Computed values

Formula & System & Functional & Remark & Bader charge of the reacting Sn atom at the transition state [e] & Bader charge of the reacting O atom at the transition state [e] & Bader charge of the reacting N atom at the transition state [e] & Bader charge of the reacting F atom at the transition state [e] \\
\hline
pristine (110) facet of rutile-phase SnO$_2$ & etch step NF3(g) → 2 F (each on 1 Sn) + NF (on 1 O) (NF3 breaking its N-F bond), 1.29 nm² cell & r²SCAN+rVV10 & sensitive to the slab's thickness; charges from the smooth valence density & 2.56 & -1.18 & 0.93 & -0.46 \\